Compound & System & Method & Highest occupied one-electron energy level at an internuclear separation of 1.1 Å [eV] & Highest occupied one-electron energy level at an internuclear separation of 1.2 Å [eV] & Highest occupied one-electron energy level at an internuclear separation of 1.3 Å [eV] & Highest occupied one-electron energy level at an internuclear separation of 1.4 Å [eV] & Highest occupied one-electron energy level at an internuclear separation of 1.5 Å [eV] & Highest occupied one-electron energy level at an internuclear separation of 1.6 Å [eV] \\
\hline
isolated system of one neutral silicon atom and one neutral cadmium atom & energetically lowest electronic state obtained & scalar-relativistic r²SCAN & -5.45 & -5.57 & -5.67 & -5.75 & -5.63 & -5.51 \\